When interstitial Cu at the Σ5 (001) twist grain boundary in diamond-cubic Si (most stable site, charge 0, one solute atom per 1.48 nm²) is calculated with r²SCAN, the distance from the Cu solute to the nearest Si atom is 2.36 angstrom, the q_Bader of the Cu solute is 0.00 e, the atomic magnetic moment of the Cu solute, Hirshfeld partitioning is 0.06 Bohr magnetons and the Voronoi polyhedral volume of the Cu solute atom is 15.3 Å3. When Cu in place of Mo at the MoSi2(110) (tetragonal) / TiN(111) (Ti-terminated) coincidence interface (energetically preferred site, 0.71 nm² of interface per solute atom, 4:9 surface cells matched at 0.1°, mismatch strain of 0.9% and 0.6% taken up by TiN) is calculated with r²SCAN (remark: an idealized interface, with no sites tried inside the TiN), the distance from the Cu solute to the nearest Si atom is 2.32 angstrom, the distance from the Cu solute to the nearest Ti atom is 2.62 angstrom, the distance from the Cu solute to the nearest Mo atom is 2.93 angstrom, the q_Bader of the Cu solute is -0.47 e, the atomic magnetic moment of the Cu solute, Hirshfeld partitioning is 0.00 Bohr magnetons and the Voronoi polyhedral volume of the Cu solute atom is 13.4 Å3. When Cu at the coincidence interface of Ru(0001) with Si-terminated 3C-SiC(111) (most stable site, one solute atom per 0.76 nm², matched at 4:3 surface cells, rotated by 30°, SiC strained by 1.4% and 1.4%) is calculated with r²SCAN (remark: an idealized interface, with no sites tried inside the SiC), the distance from the Cu solute to the nearest Si atom is 2.40 angstrom, the distance from the Cu solute to the nearest Ru atom is 2.63 angstrom, the distance from the Cu solute to the nearest C atom is 3.29 angstrom, the q_Bader of the Cu solute is -0.05 e, the atomic magnetic moment of the Cu solute, Hirshfeld partitioning is 0.00 Bohr magnetons and the Voronoi polyhedral volume of the Cu solute atom is 14.3 Å3.